Calculated properties

We ran HSE06 on AgCaGaLa (F-43m) and found that its calculated E_g is 0.00 eV. When V4W (P-1) is calculated with HSE12s, the calculated E_g is 0.00 eV. We ran HSE06 on AlIrNb6 (Pm-3) and found that its calculated E_g is 0.00 eV. We ran RS-DDH on CuH2K (C2/m) (+2% uniaxial strain along [001]) and found that its calculated E_g is 2.93 eV.